Calculated properties

crystal & symmetry & system & method & E$_{form}$ [eV per atom] & experimental value \\
\hline
NaSc2S3 & #194 & - & r2SCAN & -2.04 & - \\
rhombohedral tantalum diselenide & #166 & - & r2SCAN+rVV10 & -0.92 & - \\
RbZnSb & P4/nmm & - & r2SCAN+rVV10 & -0.44 & - \\
trigonal Ba$_{2}$GaTaO$_{6}$ & #164 & - & r2SCAN & -3.00 & - \\
monoclinic Li$_{10}$Co(AsO$_{4}$)$_{4}$ & #6 & - & r2SCAN+U & -2.03 & - \\
monoclinic vanadium pentoxide & #12 & - & r2SCAN+D4 & -2.50 & V2O5 (Pmmn): formation enthalpy -1558 kJ/mol (298 K) \\
orthorhombic CsLiUSe$_{3}$ & #63 & - & r2SCAN+rVV10 & -1.60 & - \\
tetragonal Co$_{5}$BeGa$_{4}$ & #123 & - & r2SCAN & -0.18 & - \\
triclinic AuC$_{12}$F$_{23}$ & #1 & no spin & rev-vdW-DF2 & -1.09 & - \\
monoclinic tungsten disilicide & #12 & - & r2SCAN & -0.27 & WSi2 (MoSi2-type, C11b, I4/mmm): formation enthalpy -92 kJ/mol (298 K) \\
orthorhombic Cm$_{3}$TaO$_{7}$ & #62 & - & r2SCAN & -3.48 & - \\
orthorhombic Ti$_{3}$Al$_{5}$ & #47 & - & r2SCAN & -0.45 & - \\